Compound, Space group, System, experiment, Method, Remark, Result
Ge1 O8 Si2 Zr1, "I-4, #82", "(001) biaxial strain, ε = -0.75%", -, AM05, -, calculated band gap 2.55 eV
IrCoNi6Si8, Pm, -, -, DFT-PBEsol, -, density of states within about 0.4 eV of the Fermi level 0.289 states/eV per atom
Cd3 Pb1 Se2 Te2, "Pm, #6", "(010) biaxial strain, ε = -0.8%", -, DFT-PBE, -, lattice constant a 7.767 Å; lattice constant b 4.637 Å; lattice constant c 15.66 Å; density 5.679 g/cm³; mean distance to the nearest neighbour 2.765 Å; shortest distance from Te to its first shell of neighbours 2.804 Å
Ba2 O6 Pb1 Sn1, "P4/mmm, #123", -, -, SevenNet-0 (machine-learned potential), -, formation energy -1.97 eV per atom
Lu1 Nb1 O4, "Cmmm, #65", -, -, DFT (r2SCAN), -, formation energy -3.34 eV per atom
C2 Ge1 O6, "C2, #5", -, -, DFT-PBE, -, mean electron effective mass 0.79 electron masses
wurtzite ZnO, "P63mc, #186", shear strain of +3.6% between the [0001] and [11-20] directions, "unstrained ZnO (hexagonal, P63mc): refractive index 2.004 (293 K); unstrained ZnO (wurtzite, P63mc): electronic permittivity 3.7 (298 K)", DFT-PBE, doubtful, mean electronic relative permittivity 5.768; long-wavelength refractive index (mean over directions) 2.402
P2 Pb1 Sn1, "R3m, #160", -, -, PBE+D3(BJ), -, hole mass (harmonic mean over directions) 0.412 m_e
C1 N3 Nb2 Ti2, "Cmmm, #65", -, -, revPBE, -, density of states within about 0.2 eV of the Fermi level 0.396 states/eV per atom
Br6 Cs3 Ho1, "Fm-3m, #225", -, -, DFT-PBEsol, -, formation energy -1.94 eV per atom
C1 Hf1 N2 W2, "P3m1, #156", P = 9 GPa, -, DFT (r2SCAN), -, volume 10.5 Å³ per atom
As5 Ga3 In3 N1, "Pm, #6", "uniaxial [001] strain of +1.6%, laterally clamped", -, DFT-PBEsol, -, mean distance to the nearest neighbour 2.343 Å; shortest distance from N to its first shell of neighbours 1.970 Å; longest distance from N to its first shell of neighbours 2.314 Å
Al1 Ga3 N4, "P3m1, #156", "uniaxial [0001] strain of +2%, laterally clamped", "Al0.25Ga0.75N (alloy): optical gap 4.2 eV (film, nanostructure, 10 K, approximate absorption edge, waveguide layer in GaN quantum dot heterostructure, photoluminescence excitation)", GW (G0W0 from PBE), -, calculated band gap 3.09 eV
GaSiTaO6, P42nm, at 7.5 GPa, -, HSE06@PBE, -, calculated smallest direct gap 4.414 eV
Ba2 Nb1 O6 Ti1, "P4/mmm, #123", "(001) biaxial strain, ε = -2%", -, optB88-vdW, -, volume 13.2 Å³ per atom
Bi1 S1 Zn1, "Pnma, #62", -, -, DFT (LDA), -, formation energy -0.30 eV per atom
Ge9 Si1, "I-4m2, #119", "(001) biaxial strain, ε = +2.4%", -, DFT-PBEsol, -, volume 23.1 Å³ per atom
As2 I2 Sb1 V1, "P-6m2, #187", -, -, LAK, -, net magnetic moment 0.18 μB per atom
NaLiNi2F7, C2/m, -, -, PBE+U, -, net magnetic moment 0.18 μB per atom
Cu2 Hg1 S4 Sn1, "I-42m, #121", -, "a = 5.575 Å (tetragonal), density 5.56 g/cm³ (tetragonal, experimental density)", DFT-PBEsol, -, lattice constant a 5.540 Å; lattice constant c 10.88 Å; density 5.713 g/cm³; mean distance to the nearest neighbour 2.336 Å
Co3 Cu3 V2, "C2/m, #12", uniaxial [001] strain of -4.5%, -, DFT-PBE, -, volume 11.4 Å³ per atom
Ag2 Cu7 Pd3, "P-4m2, #115", -, -, DFT-PBEsol, doubtful, density of states within about 0.4 eV of the Fermi level 0.349 states/eV per atom
Ge2 Ti1 V1, "Pmmm, #47", P = 6 GPa, -, LDA (VWN), -, density of states within about 0.2 eV of the Fermi level 0.710 states/eV per atom
Al4 P1 Sb3, "P-43m, #215", uniaxial [111] strain of +3%, -, DFT-PBEsol, -, lowest optical phonon at the zone centre (negative if imaginary) 67.20 cm⁻¹
C4 Hf1 Nb1 Ta2, "R3m, #160", -, -, LAK, -, density of states within about 0.2 eV of the Fermi level 0.273 states/eV per atom
Ga6 Nb1 V1, "C2/m, #12", shear strain of +4.5% between the [100] and [010] directions, -, DFT (LDA), -, density of states within about 0.2 eV of the Fermi level 0.223 states/eV per atom; energy relative to the unstrained cell 8.747 meV/atom; shear stress 4.290 GPa
K1 O6 Y1 Zr2, "P4/mmm, #123", -, -, DFT-PBEsol, -, mean electron effective mass 0.51 electron masses
Ge1 N8 Si2 Sn3, "Imm2, #44", shear strain of +1.12% between the [001] and [010] directions, -, DFT (LDA), -, hole mass (harmonic mean over directions) 0.891 m_e
F5 Ge2 O1, "C2/m, #12", -, -, DFT (LDA), -, formation energy -2.42 eV per atom
Ir1 Mn3 N1, "Pm-3m, #221", "(001) biaxial strain, ε = +0.5%", -, DFT-PBE, doubtful, calculated band gap 0.00 eV
F2 K1 Pb2 Sb1, "P-6m2, #187", P = 2 GPa, -, PET-OMat-S (machine-learned potential), -, volume 25.1 Å³ per atom
Co1 Fe1 Ni1 Pd1, "P4mm, #99", -, -, DFT (r2SCAN), -, density of states within about 0.2 eV of the Fermi level 0.796 states/eV per atom; spin polarisation near the Fermi level -67.89 %; largest spin moment on one atom 3.032 μB